## a-GaZnO (Ga:Zn = 5:1), O atom (of a hydroxyl; neighbours Ga at 1.91 Å (which has 5 O), Zn at 1.91 Å (4 O); H at 0.977 Å; 0.98 Å from the defect) at interstitial H (charge -1; as a hydroxyl; nearest metals Ga at 2.3 Å, Zn at 2.4 Å, Ga at 2.6 Å, Ga at 3.1 Å and Zn at 3.2 Å)
HSE06 on r²SCAN geometries results
remark: such values missed their lab check; a learned potential made the glass; metals trap two of the electrons
quadrupole coupling C_Q of ¹⁷O: 8.10 MHz
field-gradient asymmetry η: 0.33

## a-InGaO (In:Ga = 1:5), O atom (bonded to 1 In and 3 Ga; to 1 In and 2 Ga without the defect; 3.57 Å from the defect) at interstitial H (charge -1; as a hydroxyl; nearest metals Ga at 2.5 Å, Ga at 2.5 Å, Ga at 2.6 Å, Ga at 2.6 Å and Ga at 3.0 Å)
LAK on r²SCAN geometries results
remark: such values missed their lab check; a learned potential made the glass; metals trap two of the electrons, and in HSE06 such forms are almost never as stable as charge +1
quadrupole coupling C_Q of ¹⁷O: -3.13 MHz

## a-InZnO (In:Zn = 1:1), O atom (bonded to 3 In; 2.93 Å from the defect) at interstitial H (charge +1; as a hydroxyl; nearest metals Zn at 2.5 Å, In at 2.6 Å, In at 2.6 Å, In at 2.7 Å and In at 3.1 Å)
LAK on r²SCAN geometries results
remark: such values missed their lab check; a learned potential made the glass; includes a lasting rearrangement of the glass
quadrupole coupling C_Q of ¹⁷O: 4.97 MHz

## amorphous In-Ga-Zn oxide (In:Ga:Zn = 1:3:6), O atom (bonded to 2 Ga and 1 Zn at 1.83 to 1.99 Å), defect-free, quenched sample 7
DFT-r2SCAN results
remark: such values missed their lab check; a learned potential made the glass
quadrupole coupling C_Q of ¹⁷O: 5.37 MHz
field-gradient asymmetry η: 0.76

## amorphous Ga-Zn oxide (Ga:Zn = 1:2), O atom (bonded to 2 Ga and 1 Zn; 3.98 Å from the defect) at interstitial H (charge +1; as a hydroxyl; nearest metals Zn at 2.3 Å, Zn at 2.4 Å, Ga at 2.5 Å, Zn at 2.5 Å and Zn at 2.5 Å)
LAK on r²SCAN geometries results
remark: such values missed their lab check; a learned potential made the glass
quadrupole coupling C_Q of ¹⁷O: 5.38 MHz

## a-InGaO (In:Ga = 1:1), O atom (bonded to 3 Ga; to 1 In and 3 Ga without the defect; 1.82 Å from the defect) at an O vacancy (charge +2; the missing O was bonded to 2 In and 2 Ga; nearest metals Ga at 2.0 Å, Ga at 2.1 Å, In at 2.4 Å, In at 2.5 Å and Ga at 3.2 Å)
LAK on r²SCAN geometries results
remark: such values missed their lab check; a learned potential made the glass
quadrupole coupling C_Q of ¹⁷O: -4.83 MHz

## amorphous Ga2O3, O atom (bonded to 3 Ga; 3.50 Å from the defect) at an O vacancy (charge +2; the missing O was bonded to 3 Ga; nearest metals Ga at 1.8 Å, Ga at 2.1 Å, Ga at 2.4 Å, Ga at 2.8 Å and Ga at 3.3 Å)
LAK on r²SCAN geometries results
remark: such values missed their lab check; a learned potential made the glass; the structure isn't a minimum in HSE06; includes a lasting rearrangement of the glass
quadrupole coupling C_Q of ¹⁷O: 5.55 MHz

## amorphous In-Ga-Zn oxide (In:Ga:Zn = 5:1:3), O atom (bonded to 4 In; 3.07 Å from the defect) at an O vacancy (charge +2; the missing O was bonded to 3 In and 1 Zn; nearest metals Zn at 2.2 Å, In at 2.4 Å, In at 2.5 Å, In at 2.6 Å and In at 3.0 Å)
DFT-r2SCAN results
remark: such values missed their lab check; a learned potential made the glass
quadrupole coupling C_Q of ¹⁷O: 2.90 MHz
field-gradient asymmetry η: 0.63

## amorphous 2:3:1 indium-gallium-zinc oxide, O atom (bonded to 2 In and 2 Ga; 3.75 Å from the defect) at an O vacancy holding one H (charge -1; as H on metal; the missing O was bonded to 1 In and 2 Ga; nearest metals In at 1.8 Å, Ga at 1.8 Å, Ga at 2.4 Å, Zn at 2.8 Å and In at 2.9 Å)
DFT-r2SCAN results
remark: such values missed their lab check; a learned potential made the glass; metals trap two of the electrons, and in HSE06 such forms are almost never as stable as charge +1
quadrupole coupling C_Q of ¹⁷O: 3.88 MHz
field-gradient asymmetry η: 0.89

## amorphous In-Ga-Zn oxide (In:Ga:Zn = 10:1:1), O atom (bonded to 3 In; 3.04 Å from the defect) at an O vacancy (charge +2; the missing O was bonded to 4 In; nearest metals In at 2.3 Å, In at 2.5 Å, In at 2.5 Å, In at 3.1 Å and In at 3.6 Å)
HSE06 on r²SCAN geometries results
remark: such values missed their lab check; a learned potential made the glass
quadrupole coupling C_Q of ¹⁷O: 4.90 MHz

## a-InZnO (In:Zn = 1:5), O atom (bonded to 2 In and 2 Zn at 1.90 to 2.28 Å), quenched structure 3, no defects
DFT-r2SCAN results
remark: such values missed their lab check; a learned potential made the glass
quadrupole coupling C_Q of ¹⁷O: -2.68 MHz
field-gradient asymmetry η: 0.40

## a-GaZnO (Ga:Zn = 1:5), O atom (bonded to 1 Ga and 2 Zn; 3.01 Å from the defect) at interstitial H (charge -1; as H on metal; nearest metals Zn at 1.7 Å, Ga at 1.8 Å, Zn at 2.2 Å, Zn at 3.0 Å and Zn at 3.1 Å)
LAK on r²SCAN geometries results
remark: such values missed their lab check; a learned potential made the glass; usually not the lowest form at this charge; the sign means little, as η is near 1
quadrupole coupling C_Q of ¹⁷O: 2.89 MHz

## amorphous In-Ga-Zn oxide (In:Ga:Zn = 2:1:2), O atom (bonded to 1 In, 1 Ga and 2 Zn; 3.70 Å from the defect) at an O vacancy (charge +2; the missing O was bonded to 2 In and 1 Zn; nearest metals In at 2.2 Å, In at 2.3 Å, Zn at 2.5 Å, Zn at 2.9 Å and Ga at 3.5 Å)
DFT-r2SCAN results
remark: such values missed their lab check; a learned potential made the glass
quadrupole coupling C_Q of ¹⁷O: -1.11 MHz
field-gradient asymmetry η: 0.47

## amorphous 1:4:1 indium-gallium-zinc oxide, O atom (bonded to 3 Ga; 1.93 Å from the defect) at an O vacancy holding two H (charge +2; as one H on metal and a hydroxyl; the missing O was bonded to 2 Ga and 1 Zn; nearest metals Ga at 1.8 Å, Ga at 1.9 Å, Zn at 2.6 Å, Ga at 2.9 Å and Ga at 3.7 Å)
DFT-r2SCAN results
remark: such values missed their lab check; a learned potential made the glass
quadrupole coupling C_Q of ¹⁷O: 5.03 MHz
field-gradient asymmetry η: 0.64

## amorphous In-Zn oxide (In:Zn = 1:3), O atom (bonded to 1 In and 3 Zn; 3.69 Å from the defect) at an O vacancy holding one H (charge +1; as H on metal; the missing O was bonded to 4 Zn; nearest metals Zn at 1.9 Å, Zn at 2.0 Å, Zn at 2.0 Å, Zn at 3.0 Å and Zn at 3.5 Å)
LAK on r²SCAN geometries results
remark: such values missed their lab check; a learned potential made the glass
quadrupole coupling C_Q of ¹⁷O: 2.94 MHz

## amorphous In-Zn oxide (In:Zn = 2:1), O atom (bonded to 3 In and 1 Zn; 2.77 Å from the defect) at an O vacancy holding one H (charge -1; as H on metal; the missing O was bonded to 2 In and 2 Zn; nearest metals Zn at 2.1 Å, Zn at 2.2 Å, In at 2.5 Å, In at 2.5 Å and In at 3.2 Å)
LAK on r²SCAN geometries results
remark: such values missed their lab check; a learned potential made the glass; the structure isn't a minimum in HSE06; it may ionize in a larger cell; metals trap two of the electrons, and in HSE06 such forms are almost never as stable as charge +1; includes a lasting rearrangement of the glass
quadrupole coupling C_Q of ¹⁷O: 2.14 MHz

## InGaZnO4 (amorphous), O atom (bonded to 3 Ga; 2.76 Å from the defect) at an O vacancy with one H 2.3 Å away (charge -1; as H on metal; the missing O was bonded to 1 In and 2 Ga; the metals nearest to the vacant site are Ga at 1.5 Å, Zn at 1.6 Å, Zn at 2.3 Å, Ga at 2.5 Å and Ga at 3.0 Å)
LAK on r²SCAN geometries results
remark: such values missed their lab check; a learned potential made the glass; metals trap two of the electrons, and in HSE06 such forms are almost never as stable as charge +1
quadrupole coupling C_Q of ¹⁷O: 4.70 MHz

## amorphous In-Ga-Zn oxide (In:Ga:Zn = 2:1:1), O atom (bonded to 2 In, 1 Ga and 1 Zn; 2.57 Å from the defect) at an O vacancy holding one H (charge -1; as H on metal; the missing O was bonded to 1 In, 1 Ga and 1 Zn; nearest metals Ga at 1.5 Å, In at 1.9 Å, Zn at 2.4 Å, Ga at 3.4 Å and Ga at 3.6 Å)
LAK on r²SCAN geometries results
remark: such values missed their lab check; a learned potential made the glass; it may ionize in a larger cell; metals trap two of the electrons, and in HSE06 such forms are almost never as stable as charge +1
quadrupole coupling C_Q of ¹⁷O: -2.27 MHz

## a-GaZnO (Ga:Zn = 2:1), O atom (bonded to 2 Ga and 1 Zn; 3.96 Å from the defect) at interstitial H (charge -1; as a hydroxyl; nearest metals Ga at 2.4 Å, Ga at 2.6 Å, Ga at 2.8 Å, Ga at 2.9 Å and Ga at 3.1 Å)
DFT-r2SCAN results
remark: such values missed their lab check; a learned potential made the glass; metals trap two of the electrons
quadrupole coupling C_Q of ¹⁷O: 6.87 MHz
field-gradient asymmetry η: 0.36

## a-InZnO (In:Zn = 1:2), O atom (bonded to 1 In and 2 Zn; 2.94 Å from the defect) at interstitial H (charge +1; as a hydroxyl; nearest metals Zn at 2.2 Å, In at 2.5 Å, In at 2.7 Å, Zn at 2.8 Å and Zn at 2.9 Å)
DFT-r2SCAN results
remark: such values missed their lab check; a learned potential made the glass
quadrupole coupling C_Q of ¹⁷O: 3.92 MHz
field-gradient asymmetry η: 0.33

## a-InGaO (In:Ga = 2:1), O atom (bonded to 2 In and 2 Ga; 3.42 Å from the defect) at interstitial H (charge -1; as a hydroxyl; nearest metals In at 2.4 Å, In at 2.5 Å, In at 2.5 Å, In at 2.9 Å and Ga at 3.2 Å)
HSE06 on r²SCAN geometries results
remark: such values missed their lab check; a learned potential made the glass; it may ionize in a larger cell; metals trap two of the electrons, and in HSE06 such forms are almost never as stable as charge +1; includes a lasting rearrangement of the glass
quadrupole coupling C_Q of ¹⁷O: -2.22 MHz

## amorphous 1:3:2 indium-gallium-zinc oxide, O atom (bonded to 1 In, 1 Ga and 2 Zn; 2.79 Å from the defect) at an O vacancy with one H 2.1 Å away (charge -1; as H on metal; the missing O was bonded to 1 In, 1 Ga and 1 Zn; the metals nearest to the vacant site are Zn at 1.5 Å, Ga at 1.6 Å, In at 2.4 Å, Ga at 3.1 Å and Zn at 3.3 Å)
LAK on r²SCAN geometries results
remark: such values missed their lab check; a learned potential made the glass; the structure isn't a minimum in HSE06; metals trap two of the electrons, and in HSE06 such forms are almost never as stable as charge +1
quadrupole coupling C_Q of ¹⁷O: 1.51 MHz

## a-InGaO (In:Ga = 1:2), O atom (bonded to 2 In and 1 Ga; 2.36 Å from the defect) at an O vacancy with one H 2.7 Å away (charge -1; as H on metal; the missing O was bonded to 1 In and 2 Ga; the metals nearest to the vacant site are Ga at 0.8 Å, In at 2.3 Å, Ga at 2.8 Å, Ga at 3.2 Å and Ga at 3.5 Å)
HSE06 on r²SCAN geometries results
remark: such values missed their lab check; a learned potential made the glass; metals trap two of the electrons, and in HSE06 such forms are almost never as stable as charge +1
quadrupole coupling C_Q of ¹⁷O: 3.97 MHz

## amorphous In-Ga oxide (In:Ga = 3:1), O atom (bonded to 2 In and 1 Ga; 2.56 Å from the defect) at interstitial H (charge -1; as H on metal; nearest metals In at 1.8 Å, In at 2.0 Å, Ga at 2.9 Å, In at 3.1 Å and In at 3.3 Å)
DFT-r2SCAN results
remark: such values missed their lab check; a learned potential made the glass; usually not the lowest form at this charge
quadrupole coupling C_Q of ¹⁷O: 4.61 MHz
field-gradient asymmetry η: 0.47